DFT results

With r²SCAN+rVV10, we obtain for Cs3OCl (space group Pnma) a rms displacement at 298 K (Cl, a) of 0.182 Å, a rms displacement at 298 K (Cl, b) of 0.177 Å and a rms displacement at 298 K (Cl, c) of 0.171 Å.
With r²SCAN+U+rVV10, we obtain for Cs2MoBrCl5 (space group I4mm) a rms displacement at 298 K (Cs, c) of 0.166 Å, a rms displacement at 298 K (Cs, perpendicular to c) of 0.156 Å, a rms displacement at 298 K (Mo, c) of 0.126 Å, a rms displacement at 298 K (Mo, perpendicular to c) of 0.134 Å, a rms displacement at 298 K (Br, c) of 0.129 Å and a rms displacement at 298 K (Br, perpendicular to c) of 0.151 Å.
Calculations on HfFe2Si2 (space group Pbcm) with DFT (r2SCAN) yield a rms displacement at 298 K (Hf, a) of 0.057 Å, a rms displacement at 298 K (Hf, b) of 0.065 Å, a rms displacement at 298 K (Hf, c) of 0.058 Å, a rms displacement at 298 K (Fe, a) of 0.064 Å, a rms displacement at 298 K (Fe, b) of 0.062 Å and a rms displacement at 298 K (Fe, c) of 0.065 Å.
With r²SCAN+rVV10, we obtain for Sr2CaP2 (space group Cmc21) a rms displacement at 298 K (Sr, a) of 0.110 Å, a rms displacement at 298 K (Sr, b) of 0.117 Å, a rms displacement at 298 K (Sr, c) of 0.117 Å, a rms displacement at 298 K (Ca, a) of 0.093 Å, a rms displacement at 298 K (Ca, b) of 0.101 Å and a rms displacement at 298 K (Ca, c) of 0.110 Å.